Within HSE06+D3(BJ), HfVSe4 (space group P21/m) (remark: doubtful: the run may have ended in a false, metastable or unconverged electronic or spin state) is found to have a density of states N(E) averaged over approximately EF ± 0.4 eV of 0.248 states/eV per atom. Within OFR2, a Co atom occupying a Pd lattice site (Co(Pd)) in PdTeI (space group P42/mmc, #131) (substituted fraction x = 1/8) is found to have a density of states N(E) averaged over approximately EF ± 0.4 eV of 0.299 states/eV per atom. A Te atom occupying a Sb lattice site (Te(Sb)) in Ca3InNSb2 (space group Immm, #71) (substituted fraction x = 1/10) was studied in r2SCAN, where its density of states N(E) averaged over approximately EF ± 0.4 eV equals 0.105 states/eV per atom. Within OFR2, Pb substituting for Hf in Hf6CN (space group P-31c) (1 in 24) is found to have a density of states N(E) averaged over approximately EF ± 0.4 eV of 0.666 states/eV per atom. A Pb atom occupying an Al lattice site (Pb(Al)) (site 3 of 5) in Ba2Al7Ge (space group P-4m2, #115) (substituted fraction x = 1/28) was studied in r2SCAN, where its density of states N(E) averaged over approximately EF ± 0.4 eV equals 0.258 states/eV per atom. A Cd atom occupying a Zn lattice site (Cd(Zn)) in La13Zn2 (space group P-1, #2) (substituted fraction x = 1/4) was studied in SG4, where its density of states N(E) averaged over approximately EF ± 0.4 eV equals 1.438 states/eV per atom. Within PBEsol+D3, a P atom occupying a Ge lattice site (P(Ge)) (site 1 of 5) in Sn3Si5C3Ge5 (space group Pm, #6) (substituted fraction x = 1/10) is found to have a density of states N(E) averaged over approximately EF ± 0.4 eV of 0.144 states/eV per atom. Within OFR2, a Bi atom occupying a Mn lattice site (Bi(Mn)) (site 1 of 2) in MgCuMn3O8 (space group C2/m, #12) (substituted fraction x = 1/6) is found to have a density of states N(E) averaged over approximately EF ± 0.4 eV of 0.294 states/eV per atom, a spin polarization near the Fermi level of 15.85 %, a net spin magnetic moment per cell of 15.19 μB and a largest local magnetic moment (spin contribution) of 2.643 μB. Rh2Ge (space group Pnma, #62) was studied in r2SCAN, where its density of states N(E) averaged over approximately EF ± 0.4 eV equals 0.677 states/eV per atom. A neutral Ga vacancy (next to 5 Ga, 2 La and 5 Zn) in LaZn5Ga7 (space group C2) (26-atom cell) was studied in HSE12s, where its density of states N(E) averaged over approximately EF ± 0.4 eV equals 0.288 states/eV per atom. A Pb atom occupying a Sn lattice site (Pb(Sn)) (site 1 of 2) in MoPd12Sn3 (space group P4/mmm, #123) (substituted fraction x = 1/6) was studied in r2SCAN+rVV10, where its density of states N(E) averaged over approximately EF ± 0.4 eV equals 0.414 states/eV per atom, its spin polarization near the Fermi level equals 28.78 %, its net spin magnetic moment per cell equals 2.451 μB and its largest local magnetic moment (spin contribution) equals 1.121 μB. Within rVV10, a neutral Nb-on-Te antisite (site 4 of 8) in NbW2MoTe8 (space group P3m1) (36-atom cell) is found to have a density of states N(E) averaged over approximately EF ± 0.4 eV of 0.363 states/eV per atom. Within optB88-vdW, Ge5Si2C9 (space group Pm, #6) is found to have a density of states N(E) averaged over approximately EF ± 0.4 eV of 0.171 states/eV per atom. A neutral Mg monovacancy (V(Mg)) in Mg2Sc2Cu (space group I4/mmm, #139) (25-atom host supercell) was studied in r2SCAN+rVV10 (remark: doubtful: the average over energy may be far from the value at the Fermi level itself, and can even change the other way), where its density of states N(E) averaged over approximately EF ± 0.4 eV equals 0.759 states/eV per atom. P substituting for N (4-fold site) in Ba5TaN4F2 (space group Cm) (1 in 12) was studied in PBEsol (remark: doubtful: it relaxed to a cell whose proportions differ from the given one's by over 8%), where its density of states N(E) averaged over approximately EF ± 0.4 eV equals 0.301 states/eV per atom. Within PBEsol, a S atom occupying a Br lattice site (S(Br)) (5-fold site) in K2NiBr5 (space group P4/mmm, #123) (substituted fraction x = 1/20) is found to have a density of states N(E) averaged over approximately EF ± 0.4 eV of 0.291 states/eV per atom, a spin polarization near the Fermi level of -18.24 % and a largest local magnetic moment (spin contribution) of 0.450 μB. Within PBEsol, CoAgSb2 (space group P-3m1, #164) is found to have a density of states N(E) averaged over approximately EF ± 0.4 eV of 0.650 states/eV per atom. Within HSEsol, I substituting for S (next to 1 Mo and 2 W) in SnW2MoS8 (space group Pmm2) (1 in 16) is found to have a density of states N(E) averaged over approximately EF ± 0.4 eV of 0.143 states/eV per atom. Within OFR2, a Ni atom occupying a Co lattice site (Ni(Co)) in CoPdP (space group P4/nmm, #129) (substituted fraction x = 1/8) is found to have a density of states N(E) averaged over approximately EF ± 0.4 eV of 0.353 states/eV per atom. Within vdW-DF2, a neutral Sb vacancy (site 1 of 2) in Y4Sb3S (space group Cmmm) (32-atom cell) is found to have a density of states N(E) averaged over approximately EF ± 0.4 eV of 0.389 states/eV per atom. The neutral H interstitial (H(i)) in ordered InAs0.6Sb0.4 (space group C2/m, #12) (30-atom host supercell) was studied in LDA, where its density of states N(E) averaged over approximately EF ± 0.4 eV equals 0.500 states/eV per atom. Within PBEsol, YSc2Al (space group P4/mmm, #123) is found to have a density of states N(E) averaged over approximately EF ± 0.4 eV of 1.183 states/eV per atom. ordered Sc4Se1.5S1.5 (space group C2/m, #12) was studied in r2SCAN, where its density of states N(E) averaged over approximately EF ± 0.4 eV equals 0.546 states/eV per atom and its energy relative to the composition-weighted average of Sc4S3 and Sc4Se3 in their Cmmm forms equals 16.85 meV atom⁻¹. A neutral Y vacancy in YGaGe (space group P3m1) (24-atom cell) was studied in PBEsol, where its density of states N(E) averaged over approximately EF ± 0.4 eV equals 0.297 states/eV per atom. A Ga atom occupying an In lattice site (Ga(In)) in BaAu2InBi (space group I-4m2, #119) (substituted fraction x = 1/5) was studied in optB88-vdW, where its density of states N(E) averaged over approximately EF ± 0.4 eV equals 0.473 states/eV per atom. An Ag atom occupying a Ru lattice site (Ag(Ru)) in Mn4RuCo3 (space group Pmmm, #47) (substituted fraction x = 1/4) was studied in PBEsol, where its density of states N(E) averaged over approximately EF ± 0.4 eV equals 0.919 states/eV per atom, its spin polarization near the Fermi level equals 59.92 %, its net spin magnetic moment per cell equals 62.26 μB and its largest local magnetic moment (spin contribution) equals 2.857 μB. Within PBEsol, a neutral Ni vacancy (next to 6 Cu and 6 Ni) in Ni3AgCu4 (space group Pmm2) (32-atom cell) is found to have a density of states N(E) averaged over approximately EF ± 0.4 eV of 1.006 states/eV per atom, a spin polarization near the Fermi level of -9.08 %, a net spin magnetic moment per cell of 1.067 μB and a largest local magnetic moment (spin contribution) of 0.163 μB. Within HSEsol, IrPt2Al4 (space group C2/m, #12) is found to have a density of states N(E) averaged over approximately EF ± 0.4 eV of 0.110 states/eV per atom. MnGa (space group R-3m) was studied in HSE12s, where its density of states N(E) averaged over approximately EF ± 0.4 eV equals 0.425 states/eV per atom, its spin polarization near the Fermi level equals -29.49 % and its largest local magnetic moment (spin contribution) equals 4.009 μB. Within r2SCAN+rVV10, FeCo2B4 (space group Immm, #71) is found to have a density of states N(E) averaged over approximately EF ± 0.4 eV of 0.349 states/eV per atom, a spin polarization near the Fermi level of 10.73 % and a largest local magnetic moment (spin contribution) of 2.098 μB. A neutral Cu-on-Ca antisite in Ca2Cu3NiAs4 (space group P-4m2) (30-atom cell) was studied in LDA, where its density of states N(E) averaged over approximately EF ± 0.4 eV equals 0.397 states/eV per atom. The neutral B interstitial (B(i)) in Ti3Ir (space group Fm-3m, #225) (32-atom host supercell) was studied in rev-vdW-DF2, where its density of states N(E) averaged over approximately EF ± 0.4 eV equals 1.351 states/eV per atom.